We ran MS-PBEl on YO2 in I41/amd and found that its density of states within about 0.2 eV of the Fermi level is 2.158 states/eV per atom and its energy relative to the C2/m structure is 535.9 meV/atom. We ran r2SCAN+rVV10 on Sn2Ag5 in P-1, no. 2 (+1.6% (010) biaxial strain) and found that its density of states within about 0.2 eV of the Fermi level is 0.302 states/eV per atom. We ran DFT-LDA on Sc3BiSe2 in Immm (on the lattice of Sc3BiTe2) and found that its density of states within about 0.2 eV of the Fermi level is 0.743 states/eV per atom. We ran DFT-LDA on Mn3Ge in P6_3/mmc, no. 194 (pressurized to 4 GPa) and found that its density of states within about 0.2 eV of the Fermi level is 1.472 states/eV per atom, its spin polarisation near the Fermi level is 51.25 % and its largest spin moment on one atom is 1.160 μB. As measured, Mn3Ge (hexagonal, P63/mmc) at ambient pressure has an ordered moment of 2 μB (for Mn, neutron diffraction). When InGaSSe2 in P3m1 is calculated with rev-vdW-DF2, the density of states within about 0.2 eV of the Fermi level is 0.225 states/eV per atom. When Co5Ag3 in P3m1 (spins ferromagnetic) is calculated with AM05, the density of states within about 0.2 eV of the Fermi level is 0.885 states/eV per atom, the spin polarisation near the Fermi level is -65.03 % and the largest spin moment on one atom is 1.723 μB. We ran rMS-RPBEl on CdIr7 in Fm-3m, no. 225 (fixed Ir7Ga cell) (remark: doubtful) and found that its density of states within about 0.2 eV of the Fermi level is 0.750 states/eV per atom. When NiPtHf2Si4 in Pm, no. 6 is calculated with DFT (PBEsol), the density of states within about 0.2 eV of the Fermi level is 0.285 states/eV per atom.